DFT results

Task: estimate the PBE result for the (100) surface of LaAc3 [Pm-3m].
Answer: γ_surf 0.64 J m⁻²

Task: estimate the r2SCAN result for interstitial H in orthorhombic AlSmO3 [No. 74] (remark: 4f moments left out).
Answer: binding energy (BE) of one additional H atom -3.66 eV, volume occupied by a single inserted H atom 4.5 Å³ and H-induced change in net cell magnetic moment (one atom added) 0.98 μB

Q: What does r2SCAN+rVV10 give for orthorhombic PtMo [No. 51]?
A: The V/N is 15.0 Å^3/atom.

Task: estimate the r2SCAN+rVV10 result for trigonal Pd3Cs2P2 [No. 164].
Answer: formation energy -0.15 eV/atom

Task: estimate the r2SCAN result for trigonal Cs3LaAs2O7 [No. 156].
Answer: V/N 21.0 Å^3/atom

Q: What does r2SCAN give for cubic TaRb2SbO6 [No. 225]?
A: The V/N is 13.0 Å^3/atom.

Task: estimate the HSE06 result for orthorhombic Ba4O3I2 [No. 21].
Answer: calculated band-gap energy 3.20 eV

Task: estimate the derived from our DFT code (HSE06), and from the study of doping limits (r2SCAN+rVV10, against HSE06's band edges) result for monoclinic Zn3AsICl2 [No. 6].
Answer: separation of the n-type and p-type Fermi-level pinning energies 1.83 eV

Q: What does PBE give for cubic InCo4Y [No. 216]?
A: The V/N is 14.7 Å^3/atom.

Task: estimate the r2SCAN result for the (100) cubic PtAcP surface [No. 198].
Answer: γ_surf 0.98 J m⁻²

Q: What does r2SCAN+rVV10 give for Cs2PdCd6 [C2/m]?
A: The formation energy is -0.10 eV/atom.

Task: estimate the RPBE result for monoclinic Al5CuNd3 [No. 10] (compare: mixture) (remark: 4f levels left out).
Answer: volume calculated with the RPBE functional 23.25 Å^3/atom and RPBE enthalpy of formation ΔHf at 0 K -0.441 eV/atom

Q: What does HSE06 give for orthorhombic Bi2ZnRa2 [No. 72]?
A: The calculated band-gap energy is 0.78 eV.

Q: What does HSE06 give for ZrSn2S6 [P-31m]?
A: The calculated minimum direct energy gap is 1.64 eV.

Q: What does learned potential, on a structure that it relaxed and DFT didn't give for the (101) orthorhombic TcHoSi surface [No. 62]?
A: The E_ads(N) from an ML potential on its own relaxed geometry without DFT relaxation is -1.51 eV.

Q: What does VASP (rev-vdW-DF2) give for ATO-framework SiO2 at T = 310 K and P = 1 bar (single-component Xe)?
A: The adsorption heat is 35.7 kJ mol⁻¹, the diffusion barrier is 0.688 RT and the base-10 logarithm of the Henry's law coefficient in mmol/g/bar is 1.90.